DFT results

Formula, Space group, Functional, Formation energy [eV/atom]
WIrGe, F-43m, vdW-DF3-opt2, 0.07